[PBEsol on HSE06 geometries] monoclinic HfO₂, oxygen vacancy neighboring carbon on the oxygen site (VO–CO), charge +1, spin 1/2, on the O site with 4 Hf at a mean 2.20 Å and the O site with 3 Hf at a mean 2.08 Å, about C1 symmetry, nucleus: Hf with 5 O at 2.04 to 2.17 Å and 1 C at 2.16 Å, 2.16 Å from the atom with the most spin (remark: this charge is never the stable one; the isotropic part lacks core polarization): Hf-177 isotropic HFCC = 15.6 MHz, ¹⁷⁷Hf anisotropic hyperfine parameter b (A∥ = a + 2b) = 4.14 MHz
[HSE06 hybrid DFT] HfSiO4 [I41/amd], vacancy of O, charge +1, spin 1/2, about Cs symmetry, nucleus: Hf with 7 O at 2.02 to 2.26 Å, 3.74 Å from the atom with the most spin (remark: this charge is never the stable one; the isotropic part lacks core polarization): Hf-177 isotropic HFCC = 18.3 MHz, ¹⁷⁷Hf anisotropic hyperfine parameter b (A∥ = a + 2b) = 3.59 MHz